Relaxed structures from a DFT study of an adlayer of Me-amd on Al-terminated NiAl(100)

They can include metastable forms and reference structures, such as a clean host or a free molecule. Learned potentials proposed many of the starting structures, and made any amorphous part.

A slab (Al72C4H9N2Ni54), relaxed in rev-vdW-DF2 with the first 72 atoms held:
141
Lattice="12.2214 0 0 0 12.2214 0 0 0 27.5" pbc="T T F"
Al 2.037 0 6
Al 6.111 0 6
Al 10.184 0 6
Al 0 2.037 6
Al 4.074 2.037 6
Al 8.148 2.037 6
Al 2.037 4.074 6
Al 6.111 4.074 6
Al 10.184 4.074 6
Al 0 6.111 6
Al 4.074 6.111 6
Al 8.148 6.111 6
Al 2.037 8.148 6
Al 6.111 8.148 6
Al 10.184 8.148 6
Al 0 10.184 6
Al 4.074 10.184 6
Al 8.148 10.184 6
Ni 0 0 7.44
Ni 4.074 0 7.44
Ni 8.148 0 7.44
Ni 2.037 2.037 7.44
Ni 6.111 2.037 7.44
Ni 10.184 2.037 7.44
Ni 0 4.074 7.44
Ni 4.074 4.074 7.44
Ni 8.148 4.074 7.44
Ni 2.037 6.111 7.44
Ni 6.111 6.111 7.44
Ni 10.184 6.111 7.44
Ni 0 8.148 7.44
Ni 4.074 8.148 7.44
Ni 8.148 8.148 7.44
Ni 2.037 10.184 7.44
Ni 6.111 10.184 7.44
Ni 10.184 10.184 7.44
Al 2.037 0 8.881
Al 6.111 0 8.881
Al 10.184 0 8.881
Al 0 2.037 8.881
Al 4.074 2.037 8.881
Al 8.148 2.037 8.881
Al 2.037 4.074 8.881
Al 6.111 4.074 8.881
Al 10.184 4.074 8.881
Al 0 6.111 8.881
Al 4.074 6.111 8.881
Al 8.148 6.111 8.881
Al 2.037 8.148 8.881
Al 6.111 8.148 8.881
Al 10.184 8.148 8.881
Al 0 10.184 8.881
Al 4.074 10.184 8.881
Al 8.148 10.184 8.881
Ni 0 0 10.321
Ni 4.074 0 10.321
Ni 8.148 0 10.321
Ni 2.037 2.037 10.321
Ni 6.111 2.037 10.321
Ni 10.184 2.037 10.321
Ni 0 4.074 10.321
Ni 4.074 4.074 10.321
Ni 8.148 4.074 10.321
Ni 2.037 6.111 10.321
Ni 6.111 6.111 10.321
Ni 10.184 6.111 10.321
Ni 0 8.148 10.321
Ni 4.074 8.148 10.321
Ni 8.148 8.148 10.321
Ni 2.037 10.184 10.321
Ni 6.111 10.184 10.321
Ni 10.184 10.184 10.321
Al 6.104 0.005 11.788
Al 10.203 0.007 11.784
Al 0.003 2.032 11.789
Al 4.076 2.04 11.787
Al 8.129 2.029 11.783
Al 2.042 4.071 11.789
Al 6.096 4.059 11.778
Al 10.18 4.077 11.759
Al 4.067 6.093 11.784
Al 8.153 6.116 11.766
Al 12.218 6.115 11.759
Al 6.116 8.14 11.759
Al 10.179 8.142 11.766
Al 2.045 8.166 11.783
Al 0.015 10.199 11.778
Al 4.068 10.191 11.788
Al 8.155 10.179 11.759
Al 2.034 12.219 11.788
Ni 8.167 4.081 13.189
Ni 12.187 4.108 13.184
Ni 6.121 6.128 13.195
Ni 4.087 8.131 13.249
Ni 12.214 8.129 13.19
Ni 6.148 10.147 13.172
Ni 10.168 10.174 13.195
Ni 8.164 12.208 13.25
Ni 0.043 0.021 13.347
Ni 4.047 0.027 13.292
Ni 2.057 2.017 13.284
Ni 6.065 2.014 13.345
Ni 10.163 2.048 13.254
Ni 4.053 4.031 13.347
Ni 2.025 6.132 13.254
Ni 10.173 6.123 13.273
Ni 8.162 8.133 13.278
Ni 2.06 10.231 13.346
Al 8.13 2.041 14.632
Al 12.21 2.108 14.626
Al 1.966 4.085 14.626
Al 6.159 4.116 14.567
Al 10.171 4.08 14.632
Al 4.08 6.099 14.63
Al 8.131 6.089 14.638
Al 12.215 6.124 14.632
Al 6.117 8.138 14.632
Al 2.033 8.165 14.632
Al 10.206 8.164 14.638
Al 12.179 10.137 14.567
Al 4.15 10.176 14.624
Al 8.157 10.178 14.633
Al 6.119 12.145 14.624
Al 10.196 12.214 14.63
Al 2.052 0.025 14.724
Al 4.049 2.022 14.724
N 2.252 0.164 16.647
N 3.908 1.823 16.647
H 5.052 3.569 16.855
H 0.509 11.238 16.857
C 3.156 0.918 17.291
C 4.758 2.699 17.462
C 1.38 11.532 17.463
H 5.687 2.198 17.789
H 1.883 10.604 17.786
H 4.226 3.094 18.34
H 0.986 12.063 18.342
C 3.337 0.736 18.779
H 4.364 0.966 19.081
H 3.118 11.928 19.078
H 2.664 1.401 19.346

A slab (Al72C4H9N2Ni54), relaxed in rev-vdW-DF2 with the first 72 atoms held:
141
Lattice="12.2214 0 0 0 12.2214 0 0 0 27.5" pbc="T T F"
Al 2.037 0 6
Al 6.111 0 6
Al 10.184 0 6
Al 0 2.037 6
Al 4.074 2.037 6
Al 8.148 2.037 6
Al 2.037 4.074 6
Al 6.111 4.074 6
Al 10.184 4.074 6
Al 0 6.111 6
Al 4.074 6.111 6
Al 8.148 6.111 6
Al 2.037 8.148 6
Al 6.111 8.148 6
Al 10.184 8.148 6
Al 0 10.184 6
Al 4.074 10.184 6
Al 8.148 10.184 6
Ni 0 0 7.44
Ni 4.074 0 7.44
Ni 8.148 0 7.44
Ni 2.037 2.037 7.44
Ni 6.111 2.037 7.44
Ni 10.184 2.037 7.44
Ni 0 4.074 7.44
Ni 4.074 4.074 7.44
Ni 8.148 4.074 7.44
Ni 2.037 6.111 7.44
Ni 6.111 6.111 7.44
Ni 10.184 6.111 7.44
Ni 0 8.148 7.44
Ni 4.074 8.148 7.44
Ni 8.148 8.148 7.44
Ni 2.037 10.184 7.44
Ni 6.111 10.184 7.44
Ni 10.184 10.184 7.44
Al 2.037 0 8.881
Al 6.111 0 8.881
Al 10.184 0 8.881
Al 0 2.037 8.881
Al 4.074 2.037 8.881
Al 8.148 2.037 8.881
Al 2.037 4.074 8.881
Al 6.111 4.074 8.881
Al 10.184 4.074 8.881
Al 0 6.111 8.881
Al 4.074 6.111 8.881
Al 8.148 6.111 8.881
Al 2.037 8.148 8.881
Al 6.111 8.148 8.881
Al 10.184 8.148 8.881
Al 0 10.184 8.881
Al 4.074 10.184 8.881
Al 8.148 10.184 8.881
Ni 0 0 10.321
Ni 4.074 0 10.321
Ni 8.148 0 10.321
Ni 2.037 2.037 10.321
Ni 6.111 2.037 10.321
Ni 10.184 2.037 10.321
Ni 0 4.074 10.321
Ni 4.074 4.074 10.321
Ni 8.148 4.074 10.321
Ni 2.037 6.111 10.321
Ni 6.111 6.111 10.321
Ni 10.184 6.111 10.321
Ni 0 8.148 10.321
Ni 4.074 8.148 10.321
Ni 8.148 8.148 10.321
Ni 2.037 10.184 10.321
Ni 6.111 10.184 10.321
Ni 10.184 10.184 10.321
Al 2.034 0.002 11.787
Al 0.015 2.022 11.778
Al 4.068 2.031 11.788
Al 8.155 2.042 11.759
Al 2.045 4.055 11.783
Al 6.116 4.082 11.759
Al 10.179 4.08 11.766
Al 4.067 6.129 11.784
Al 8.153 6.105 11.766
Al 12.218 6.106 11.759
Al 10.18 8.144 11.759
Al 2.042 8.15 11.789
Al 6.096 8.162 11.778
Al 0.003 10.189 11.789
Al 4.076 10.181 11.787
Al 8.129 10.193 11.783
Al 6.104 12.216 11.788
Al 10.202 12.214 11.784
Ni 8.164 0.013 13.249
Ni 10.168 2.047 13.195
Ni 6.148 2.074 13.172
Ni 4.087 4.09 13.249
Ni 12.214 4.093 13.19
Ni 6.121 6.094 13.195
Ni 8.166 8.14 13.189
Ni 12.187 8.113 13.184
Ni 2.06 1.991 13.346
Ni 8.162 4.088 13.278
Ni 2.025 6.089 13.254
Ni 10.173 6.099 13.273
Ni 4.053 8.19 13.347
Ni 2.056 10.204 13.283
Ni 6.064 10.207 13.346
Ni 10.162 10.173 13.254
Ni 0.042 12.201 13.347
Ni 4.047 12.195 13.292
Al 10.196 0.007 14.63
Al 6.119 0.076 14.624
Al 4.15 2.045 14.624
Al 8.157 2.043 14.632
Al 12.18 2.085 14.567
Al 2.033 4.056 14.632
Al 6.117 4.083 14.632
Al 10.206 4.057 14.638
Al 4.08 6.122 14.63
Al 8.131 6.132 14.638
Al 12.215 6.097 14.632
Al 1.965 8.136 14.626
Al 6.159 8.106 14.567
Al 10.171 8.142 14.632
Al 12.21 10.113 14.626
Al 8.13 10.181 14.632
Al 4.048 10.199 14.724
Al 2.051 12.196 14.724
N 3.908 10.398 16.647
N 2.25 12.056 16.647
H 0.502 0.973 16.858
H 5.048 8.65 16.858
C 3.156 11.304 17.291
C 1.376 0.685 17.462
C 4.76 9.524 17.462
H 1.875 1.617 17.781
H 5.691 10.023 17.782
H 0.987 0.155 18.344
H 4.229 9.135 18.344
C 3.341 11.489 18.777
H 3.118 0.297 19.076
H 4.369 11.264 19.077
H 2.672 10.822 19.347

A slab (Al72C4H9N2Ni54), relaxed in rev-vdW-DF2 with the first 72 atoms held:
141
Lattice="12.2214 0 0 0 12.2214 0 0 0 27.5" pbc="T T F"
Al 2.037 0 6
Al 6.111 0 6
Al 10.184 0 6
Al 0 2.037 6
Al 4.074 2.037 6
Al 8.148 2.037 6
Al 2.037 4.074 6
Al 6.111 4.074 6
Al 10.184 4.074 6
Al 0 6.111 6
Al 4.074 6.111 6
Al 8.148 6.111 6
Al 2.037 8.148 6
Al 6.111 8.148 6
Al 10.184 8.148 6
Al 0 10.184 6
Al 4.074 10.184 6
Al 8.148 10.184 6
Ni 0 0 7.44
Ni 4.074 0 7.44
Ni 8.148 0 7.44
Ni 2.037 2.037 7.44
Ni 6.111 2.037 7.44
Ni 10.184 2.037 7.44
Ni 0 4.074 7.44
Ni 4.074 4.074 7.44
Ni 8.148 4.074 7.44
Ni 2.037 6.111 7.44
Ni 6.111 6.111 7.44
Ni 10.184 6.111 7.44
Ni 0 8.148 7.44
Ni 4.074 8.148 7.44
Ni 8.148 8.148 7.44
Ni 2.037 10.184 7.44
Ni 6.111 10.184 7.44
Ni 10.184 10.184 7.44
Al 2.037 0 8.881
Al 6.111 0 8.881
Al 10.184 0 8.881
Al 0 2.037 8.881
Al 4.074 2.037 8.881
Al 8.148 2.037 8.881
Al 2.037 4.074 8.881
Al 6.111 4.074 8.881
Al 10.184 4.074 8.881
Al 0 6.111 8.881
Al 4.074 6.111 8.881
Al 8.148 6.111 8.881
Al 2.037 8.148 8.881
Al 6.111 8.148 8.881
Al 10.184 8.148 8.881
Al 0 10.184 8.881
Al 4.074 10.184 8.881
Al 8.148 10.184 8.881
Ni 0 0 10.321
Ni 4.074 0 10.321
Ni 8.148 0 10.321
Ni 2.037 2.037 10.321
Ni 6.111 2.037 10.321
Ni 10.184 2.037 10.321
Ni 0 4.074 10.321
Ni 4.074 4.074 10.321
Ni 8.148 4.074 10.321
Ni 2.037 6.111 10.321
Ni 6.111 6.111 10.321
Ni 10.184 6.111 10.321
Ni 0 8.148 10.321
Ni 4.074 8.148 10.321
Ni 8.148 8.148 10.321
Ni 2.037 10.184 10.321
Ni 6.111 10.184 10.321
Ni 10.184 10.184 10.321
Al 4.074 10.196 11.745
Al 2.038 0.009 11.756
Al 6.109 0.009 11.756
Al 4.074 2.034 11.751
Al 8.163 2.033 11.79
Al 12.206 2.033 11.79
Al 10.184 4.024 11.784
Al 2.03 4.079 11.779
Al 6.118 4.079 11.779
Al 0.02 6.104 11.754
Al 4.074 6.112 11.775
Al 8.128 6.103 11.754
Al 2.026 8.155 11.77
Al 6.122 8.155 11.77
Al 10.184 8.184 11.802
Al 8.204 10.178 11.832
Al 12.165 10.178 11.833
Al 10.184 12.215 11.799
Ni 10.184 6.102 13.076
Ni 0.033 0.018 13.25
Ni 8.115 0.018 13.249
Ni 2.063 2.021 13.196
Ni 6.084 2.021 13.197
Ni 4.074 4.043 13.213
Ni 4.074 8.175 13.226
Ni 2.063 10.232 13.162
Ni 6.084 10.232 13.162
Ni 4.074 0.013 13.274
Ni 8.182 4.065 13.265
Ni 12.187 4.065 13.265
Ni 2.054 6.146 13.276
Ni 6.093 6.146 13.275
Ni 8.173 8.092 13.253
Ni 12.196 8.092 13.253
Ni 10.185 2.003 13.442
Ni 10.184 9.782 13.782
Al 2.038 0.007 14.644
Al 6.109 0.007 14.644
Al 0.06 2.047 14.649
Al 4.074 2.049 14.626
Al 8.087 2.047 14.649
Al 2.055 4.04 14.612
Al 6.092 4.04 14.612
Al 0.082 6.049 14.59
Al 8.065 6.049 14.589
Al 4.074 6.104 14.628
Al 2.053 8.206 14.589
Al 6.095 8.206 14.588
Al 4.074 10.196 14.609
Al 10.185 12.072 14.56
Al 10.184 4.181 14.699
Al 0.117 10.148 14.665
Al 8.03 10.148 14.665
Al 10.185 7.714 14.978
N 9.005 6.463 16.186
N 11.364 6.461 16.187
C 10.184 5.526 16.368
H 0.555 7.72 17.1
H 7.597 7.727 17.099
C 8.342 6.971 17.398
C 12.028 6.967 17.399
H 9.295 4.112 17.73
H 11.069 4.112 17.733
C 10.182 4.763 17.681
H 0.336 6.164 17.939
H 7.809 6.17 17.937
H 9.048 7.454 18.092
H 11.324 7.454 18.092
H 10.181 5.403 18.579

A slab (Al72C4H9N2Ni54), relaxed in rev-vdW-DF2 with the first 72 atoms held:
141
Lattice="12.2214 0 0 0 12.2214 0 0 0 27.5" pbc="T T F"
Al 2.037 0 6
Al 6.111 0 6
Al 10.184 0 6
Al 0 2.037 6
Al 4.074 2.037 6
Al 8.148 2.037 6
Al 2.037 4.074 6
Al 6.111 4.074 6
Al 10.184 4.074 6
Al 0 6.111 6
Al 4.074 6.111 6
Al 8.148 6.111 6
Al 2.037 8.148 6
Al 6.111 8.148 6
Al 10.184 8.148 6
Al 0 10.184 6
Al 4.074 10.184 6
Al 8.148 10.184 6
Ni 0 0 7.44
Ni 4.074 0 7.44
Ni 8.148 0 7.44
Ni 2.037 2.037 7.44
Ni 6.111 2.037 7.44
Ni 10.184 2.037 7.44
Ni 0 4.074 7.44
Ni 4.074 4.074 7.44
Ni 8.148 4.074 7.44
Ni 2.037 6.111 7.44
Ni 6.111 6.111 7.44
Ni 10.184 6.111 7.44
Ni 0 8.148 7.44
Ni 4.074 8.148 7.44
Ni 8.148 8.148 7.44
Ni 2.037 10.184 7.44
Ni 6.111 10.184 7.44
Ni 10.184 10.184 7.44
Al 2.037 0 8.881
Al 6.111 0 8.881
Al 10.184 0 8.881
Al 0 2.037 8.881
Al 4.074 2.037 8.881
Al 8.148 2.037 8.881
Al 2.037 4.074 8.881
Al 6.111 4.074 8.881
Al 10.184 4.074 8.881
Al 0 6.111 8.881
Al 4.074 6.111 8.881
Al 8.148 6.111 8.881
Al 2.037 8.148 8.881
Al 6.111 8.148 8.881
Al 10.184 8.148 8.881
Al 0 10.184 8.881
Al 4.074 10.184 8.881
Al 8.148 10.184 8.881
Ni 0 0 10.321
Ni 4.074 0 10.321
Ni 8.148 0 10.321
Ni 2.037 2.037 10.321
Ni 6.111 2.037 10.321
Ni 10.184 2.037 10.321
Ni 0 4.074 10.321
Ni 4.074 4.074 10.321
Ni 8.148 4.074 10.321
Ni 2.037 6.111 10.321
Ni 6.111 6.111 10.321
Ni 10.184 6.111 10.321
Ni 0 8.148 10.321
Ni 4.074 8.148 10.321
Ni 8.148 8.148 10.321
Ni 2.037 10.184 10.321
Ni 6.111 10.184 10.321
Ni 10.184 10.184 10.321
Al 6.122 0 11.746
Al 2.039 0 11.775
Al 10.181 0 11.751
Al 0.006 2.044 11.779
Al 4.081 2.048 11.771
Al 8.157 2.036 11.756
Al 2.03 4.054 11.754
Al 6.104 4.13 11.832
Al 10.181 4.089 11.79
Al 4.11 6.111 11.802
Al 8.141 6.111 11.799
Al 12.172 6.111 11.784
Al 6.104 8.092 11.832
Al 10.181 8.132 11.79
Al 2.03 8.167 11.754
Al 0.006 10.178 11.779
Al 4.081 10.174 11.77
Al 8.157 10.186 11.756
Ni 2.028 6.111 13.075
Ni 4.102 0 13.228
Ni 12.191 0 13.212
Ni 6.159 2.01 13.162
Ni 10.169 2.011 13.197
Ni 8.166 4.041 13.249
Ni 8.166 8.18 13.249
Ni 6.159 10.211 13.161
Ni 10.169 10.211 13.198
Ni 8.161 0 13.274
Ni 2.072 2.019 13.277
Ni 4.018 4.1 13.253
Ni 12.212 4.108 13.266
Ni 4.019 8.122 13.253
Ni 12.213 8.113 13.265
Ni 2.073 10.203 13.276
Ni 10.151 6.111 13.442
Ni 5.711 6.111 13.779
Al 2.029 0 14.628
Al 6.123 0 14.61
Al 10.197 0.001 14.626
Al 4.133 2.022 14.589
Al 8.155 2.036 14.644
Al 12.188 2.019 14.612
Al 1.976 3.992 14.59
Al 10.194 4.014 14.649
Al 8 6.111 14.56
Al 1.976 8.23 14.589
Al 10.194 8.207 14.649
Al 4.133 10.2 14.589
Al 8.155 10.186 14.644
Al 12.189 10.203 14.611
Al 6.074 3.957 14.665
Al 0.107 6.111 14.699
Al 6.074 8.265 14.665
Al 3.642 6.111 14.976
N 2.39 4.932 16.187
N 2.39 7.292 16.186
C 1.454 6.112 16.368
H 3.649 3.52 17.099
H 3.654 8.699 17.099
C 2.895 4.267 17.399
C 2.896 7.956 17.398
H 0.038 5.229 17.735
C 0.691 6.114 17.682
H 0.043 7.003 17.733
H 2.093 3.736 17.938
H 2.096 8.491 17.935
H 3.382 4.971 18.093
H 3.378 7.25 18.093
H 1.333 6.113 18.58

A slab (Al72C8H18N4Ni54), relaxed in rev-vdW-DF2 with the first 72 atoms held:
156
Lattice="12.2214 0 0 0 12.2214 0 0 0 27.5" pbc="T T F"
Al 2.037 0 6
Al 6.111 0 6
Al 10.184 0 6
Al 0 2.037 6
Al 4.074 2.037 6
Al 8.148 2.037 6
Al 2.037 4.074 6
Al 6.111 4.074 6
Al 10.184 4.074 6
Al 0 6.111 6
Al 4.074 6.111 6
Al 8.148 6.111 6
Al 2.037 8.148 6
Al 6.111 8.148 6
Al 10.184 8.148 6
Al 0 10.184 6
Al 4.074 10.184 6
Al 8.148 10.184 6
Ni 0 0 7.44
Ni 4.074 0 7.44
Ni 8.148 0 7.44
Ni 2.037 2.037 7.44
Ni 6.111 2.037 7.44
Ni 10.184 2.037 7.44
Ni 0 4.074 7.44
Ni 4.074 4.074 7.44
Ni 8.148 4.074 7.44
Ni 2.037 6.111 7.44
Ni 6.111 6.111 7.44
Ni 10.184 6.111 7.44
Ni 0 8.148 7.44
Ni 4.074 8.148 7.44
Ni 8.148 8.148 7.44
Ni 2.037 10.184 7.44
Ni 6.111 10.184 7.44
Ni 10.184 10.184 7.44
Al 2.037 0 8.881
Al 6.111 0 8.881
Al 10.184 0 8.881
Al 0 2.037 8.881
Al 4.074 2.037 8.881
Al 8.148 2.037 8.881
Al 2.037 4.074 8.881
Al 6.111 4.074 8.881
Al 10.184 4.074 8.881
Al 0 6.111 8.881
Al 4.074 6.111 8.881
Al 8.148 6.111 8.881
Al 2.037 8.148 8.881
Al 6.111 8.148 8.881
Al 10.184 8.148 8.881
Al 0 10.184 8.881
Al 4.074 10.184 8.881
Al 8.148 10.184 8.881
Ni 0 0 10.321
Ni 4.074 0 10.321
Ni 8.148 0 10.321
Ni 2.037 2.037 10.321
Ni 6.111 2.037 10.321
Ni 10.184 2.037 10.321
Ni 0 4.074 10.321
Ni 4.074 4.074 10.321
Ni 8.148 4.074 10.321
Ni 2.037 6.111 10.321
Ni 6.111 6.111 10.321
Ni 10.184 6.111 10.321
Ni 0 8.148 10.321
Ni 4.074 8.148 10.321
Ni 8.148 8.148 10.321
Ni 2.037 10.184 10.321
Ni 6.111 10.184 10.321
Ni 10.184 10.184 10.321
Al 2.038 0.003 11.77
Al 6.105 0.015 11.765
Al 0 2.023 11.764
Al 4.071 2.036 11.77
Al 8.132 2.051 11.792
Al 2.051 4.074 11.764
Al 6.111 4.074 11.775
Al 10.171 4.074 11.764
Al 0 6.125 11.764
Al 4.09 6.096 11.792
Al 8.15 6.112 11.77
Al 6.116 8.132 11.765
Al 10.183 8.145 11.77
Al 2.023 8.163 11.792
Al 0 10.184 11.775
Al 4.058 10.19 11.765
Al 8.163 10.179 11.765
Al 10.199 12.205 11.792
Ni 0 4.074 13.091
Ni 6.111 10.184 13.083
Ni 8.154 0.006 13.237
Ni 10.171 2.022 13.247
Ni 2.051 6.125 13.247
Ni 4.068 8.141 13.237
Ni 4.051 0.023 13.287
Ni 0.056 0.053 13.294
Ni 2.05 2.023 13.272
Ni 6.048 1.985 13.294
Ni 4.021 4.018 13.294
Ni 8.2 4.129 13.294
Ni 10.171 6.124 13.271
Ni 6.173 6.162 13.294
Ni 8.171 8.124 13.288
Ni 12.166 8.095 13.294
Ni 10.133 10.122 13.294
Ni 2.089 10.247 13.294
Al 6.111 4.074 14.49
Al 0 10.184 14.49
Al 8.123 2.052 14.627
Al 12.214 2.111 14.624
Al 1.963 4.081 14.624
Al 10.258 4.066 14.624
Al 0.007 6.037 14.624
Al 4.099 6.095 14.627
Al 2.022 8.173 14.627
Al 6.107 8.223 14.625
Al 4.149 10.18 14.625
Al 8.072 10.188 14.625
Al 6.115 12.146 14.625
Al 10.2 12.196 14.627
Al 2.049 0.027 14.696
Al 4.047 2.025 14.696
Al 8.175 6.122 14.696
Al 10.173 8.12 14.696
N 2.241 0.177 16.623
N 3.898 1.832 16.623
N 8.33 6.309 16.623
N 9.984 7.966 16.623
H 4.962 3.617 16.841
H 7.269 4.521 16.838
H 11.77 9.031 16.839
H 0.454 11.338 16.842
C 3.152 0.922 17.266
C 9.077 7.218 17.267
C 4.74 2.716 17.434
C 7.493 5.42 17.434
C 10.871 8.805 17.434
C 1.356 11.558 17.434
H 5.704 2.246 17.705
H 6.53 5.887 17.712
H 10.402 9.766 17.713
H 1.823 10.594 17.706
H 4.228 3.058 18.345
H 8.01 5.074 18.341
H 11.219 8.288 18.341
H 1.014 12.072 18.346
C 3.355 0.719 18.749
C 8.882 7.412 18.752
H 4.39 0.936 19.034
H 7.849 7.192 19.041
H 9.1 8.446 19.041
H 3.136 11.906 19.034
H 2.697 1.378 19.34
H 9.544 6.751 19.336

A slab (Al72C8H18N4Ni54), relaxed in rev-vdW-DF2 with the first 72 atoms held:
156
Lattice="12.2214 0 0 0 12.2214 0 0 0 27.5" pbc="T T F"
Al 2.037 0 6
Al 6.111 0 6
Al 10.184 0 6
Al 0 2.037 6
Al 4.074 2.037 6
Al 8.148 2.037 6
Al 2.037 4.074 6
Al 6.111 4.074 6
Al 10.184 4.074 6
Al 0 6.111 6
Al 4.074 6.111 6
Al 8.148 6.111 6
Al 2.037 8.148 6
Al 6.111 8.148 6
Al 10.184 8.148 6
Al 0 10.184 6
Al 4.074 10.184 6
Al 8.148 10.184 6
Ni 0 0 7.44
Ni 4.074 0 7.44
Ni 8.148 0 7.44
Ni 2.037 2.037 7.44
Ni 6.111 2.037 7.44
Ni 10.184 2.037 7.44
Ni 0 4.074 7.44
Ni 4.074 4.074 7.44
Ni 8.148 4.074 7.44
Ni 2.037 6.111 7.44
Ni 6.111 6.111 7.44
Ni 10.184 6.111 7.44
Ni 0 8.148 7.44
Ni 4.074 8.148 7.44
Ni 8.148 8.148 7.44
Ni 2.037 10.184 7.44
Ni 6.111 10.184 7.44
Ni 10.184 10.184 7.44
Al 2.037 0 8.881
Al 6.111 0 8.881
Al 10.184 0 8.881
Al 0 2.037 8.881
Al 4.074 2.037 8.881
Al 8.148 2.037 8.881
Al 2.037 4.074 8.881
Al 6.111 4.074 8.881
Al 10.184 4.074 8.881
Al 0 6.111 8.881
Al 4.074 6.111 8.881
Al 8.148 6.111 8.881
Al 2.037 8.148 8.881
Al 6.111 8.148 8.881
Al 10.184 8.148 8.881
Al 0 10.184 8.881
Al 4.074 10.184 8.881
Al 8.148 10.184 8.881
Ni 0 0 10.321
Ni 4.074 0 10.321
Ni 8.148 0 10.321
Ni 2.037 2.037 10.321
Ni 6.111 2.037 10.321
Ni 10.184 2.037 10.321
Ni 0 4.074 10.321
Ni 4.074 4.074 10.321
Ni 8.148 4.074 10.321
Ni 2.037 6.111 10.321
Ni 6.111 6.111 10.321
Ni 10.184 6.111 10.321
Ni 0 8.148 10.321
Ni 4.074 8.148 10.321
Ni 8.148 8.148 10.321
Ni 2.037 10.184 10.321
Ni 6.111 10.184 10.321
Ni 10.184 10.184 10.321
Al 2.036 -0.001 11.794
Al 10.215 0.009 11.764
Al 0.01 2.021 11.767
Al 4.078 2.025 11.79
Al 8.136 2.041 11.774
Al 2.054 4.083 11.788
Al 6.106 4.051 11.762
Al 10.167 4.075 11.751
Al 0.005 6.133 11.762
Al 4.057 6.101 11.788
Al 8.166 6.109 11.75
Al 10.197 8.143 11.774
Al 2.033 8.159 11.79
Al 6.101 8.163 11.767
Al 0.007 10.191 11.784
Al 4.074 10.186 11.794
Al 8.118 10.175 11.764
Al 6.104 12.215 11.783
Ni 12.188 4.077 13.081
Ni 6.144 6.107 13.081
Ni 8.2 0 13.161
Ni 10.177 2.05 13.244
Ni 8.181 4.071 13.246
Ni 10.151 6.113 13.246
Ni 8.156 8.134 13.244
Ni 10.132 10.184 13.161
Ni 0.025 0.056 13.327
Ni 2.064 2.031 13.29
Ni 6.09 2.058 13.31
Ni 4.062 4.022 13.325
Ni 2.049 6.161 13.324
Ni 0.021 8.127 13.31
Ni 4.048 8.153 13.289
Ni 6.086 10.128 13.326
Ni 2.048 10.207 13.332
Ni 4.064 12.198 13.332
Al 6.188 12.212 14.55
Al 8.149 2.011 14.632
Al 12.217 2.142 14.618
Al 1.963 4.097 14.627
Al 6.151 4.149 14.563
Al 10.213 4.078 14.636
Al 12.181 6.035 14.563
Al 4.149 6.087 14.627
Al 8.12 6.107 14.636
Al 6.115 8.042 14.618
Al 10.183 8.173 14.632
Al 8.156 10.191 14.631
Al 12.144 10.193 14.55
Al 10.177 12.214 14.631
Al 2.035 0.021 14.704
Al 4.075 1.997 14.702
Al 2.037 8.187 14.701
Al 4.076 10.162 14.703
N 2.128 0.302 16.632
N 3.838 1.906 16.629
N 2.279 8.272 16.628
N 3.99 9.875 16.631
H 5.649 2.93 16.878
H 0.467 7.251 16.882
H 0.951 10.809 16.887
H 5.168 11.588 16.889
C 2.874 1.221 17.263
C 3.248 8.953 17.26
C 4.725 2.741 17.446
C 1.396 7.434 17.445
C 4.903 10.677 17.45
C 1.22 11.716 17.451
H 0.278 0.021 17.685
H 4.28 3.724 17.684
H 1.839 6.448 17.673
H 5.847 10.149 17.674
H 5.023 2.238 18.379
H 1.105 7.931 18.384
H 4.437 11.001 18.395
H 1.692 11.386 18.391
C 2.602 1.513 18.721
C 3.53 8.649 18.714
H 3.275 7.61 18.949
H 4.592 8.796 18.94
H 1.542 1.363 18.954
H 2.859 2.55 18.963
H 3.189 0.859 19.387
H 2.949 9.297 19.39
